Computed values

| Formula | Symmetry | Case | Functional | Remark | Result | experiment |
|---|---|---|---|---|---|---|
| Sc2AsTe | R-3m, rhombohedral | +1% uniaxial strain along [11-20] | HSE | - | D(E) averaged from about 0.2 eV below to about 0.2 eV above E_F 0.379 states/eV per atom; average Fermi velocity 5.691 10⁵ m/s; E_strain 0.865 meV per atom; uniaxial tensile stress (negative in compression) 1.151 GPa | - |
| zinc blende MnTe | - | - | DFT-LDA | - | D(E) averaged from about 0.2 eV below to about 0.2 eV above E_F 0.865 states/eV per atom; average Fermi velocity 2.893 10⁵ m/s; degree of spin polarisation around E_F -41.66 %; max. atomic spin moment m_s 3.946 μ_B; E_MCA (positive: easy axis, negative: easy plane) 0.000 meV per atom; K_u 0.000 MJ/m³ | MnTe (NiAs type, P63/mmc): ordered moment 5 μB (for Mn) |
| In3Se4 | R-3m, rhombohedral | at 2 GPa | r2SCAN+D3(BJ) | - | D(E) averaged from about 0.2 eV below to about 0.2 eV above E_F 0.152 states/eV per atom | - |
| ZrNbSe2Te2 | P3m1, trigonal | - | HISS | - | D(E) averaged from about 0.2 eV below to about 0.2 eV above E_F 0.434 states/eV per atom | - |
| MnTaSe3 | P21/m | at 4 GPa | HSE | - | D(E) averaged from about 0.2 eV below to about 0.2 eV above E_F 0.439 states/eV per atom; max. atomic spin moment m_s 4.043 μ_B | - |
| Zr3O | R-3c, rhombohedral | +2.25% uniaxial strain along [11-20] | r2SCAN+SOC | - | D(E) averaged from about 0.2 eV below to about 0.2 eV above E_F 0.401 states/eV per atom; E_strain 4.087 meV per atom; uniaxial tensile stress (negative in compression) 3.284 GPa | - |
| CaPd2SiP | I4mm, tetragonal | +1% uniaxial strain along [100] | LAK | - | D(E) averaged from about 0.2 eV below to about 0.2 eV above E_F 0.403 states/eV per atom | - |
| CaYAg2Ga4 | Amm2 | -1.5% uniaxial strain along [100] | GGA-PBEsol | - | D(E) averaged from about 0.2 eV below to about 0.2 eV above E_F 0.308 states/eV per atom; E_strain 1.582 meV per atom; uniaxial tensile stress (negative in compression) -1.567 GPa | - |
| Cu3AgSn5 | I-4m2 | on the lattice of Cu3AgIn5 | vdW-DF2 | doubtful | D(E) averaged from about 0.2 eV below to about 0.2 eV above E_F 0.355 states/eV per atom | - |
| 3R-Ta2CS2 | - | - | DFT-LDA | - | D(E) averaged from about 0.2 eV below to about 0.2 eV above E_F 0.281 states/eV per atom | - |
| CdSn4S2Te3 | I4/mmm, tetragonal | on the lattice of PbSn4S2Te3 | BEEF-vdW | - | D(E) averaged from about 0.2 eV below to about 0.2 eV above E_F 0.248 states/eV per atom | - |
| Pd6Si | P4/mmm, tetragonal | at 2 GPa | WC | - | D(E) averaged from about 0.2 eV below to about 0.2 eV above E_F 0.606 states/eV per atom | - |
| BaLiZnAl | R3m | on the lattice of BaCuZnAl | GGA-PBEsol | - | D(E) averaged from about 0.2 eV below to about 0.2 eV above E_F 0.602 states/eV per atom; average Fermi velocity 3.942 10⁵ m/s | - |
| PtAu5 | P-62m, hexagonal | -1% uniaxial strain along [1-100] | r²SCAN | - | D(E) averaged from about 0.2 eV below to about 0.2 eV above E_F 0.310 states/eV per atom; uniaxial tensile stress (negative in compression) -1.553 GPa | - |
| Ti4MoGeSi2 | Imm2, orthorhombic | +1.2% biaxial strain in the (001) plane | DFT-LDA | - | D(E) averaged from about 0.2 eV below to about 0.2 eV above E_F 0.635 states/eV per atom | - |
| BaRhSO6 | P312, trigonal | +1.5% shear strain between [0001] and [11-20] | AM05 | - | D(E) averaged from about 0.2 eV below to about 0.2 eV above E_F 0.665 states/eV per atom; max. atomic spin moment m_s 0.042 μ_B | - |